First-principles data

formula, system, theory, remark, core-electron binding energy shift ΔCEBE of In 3d from the In mean in the defect-free film [eV]
amorphous InGaZnO4, "In atom (with a share of the trapped electrons; neighbours O at 2.11, 2.27, 2.32, 2.40 and 2.44 Å; nearest metal Ga at 2.65 Å; 2.29 Å from the defect) at an O vacancy holding one H (charge -1; as H on metal; the missing O was bonded to 3 In and 1 Ga; nearest metals Ga at 2.0 Å, Ga at 2.2 Å, In at 2.3 Å, In at 2.3 Å and In at 2.9 Å)", LAK ΔSCF on r2SCAN geometries, "not checked against measurements; a learned potential made the glass; metals trap two of the electrons, and in HSE06 such forms are almost never as stable as charge +1; includes a lasting rearrangement of the glass; without the cell's charged background, about 0.2 eV higher per unit of positive charge", -0.18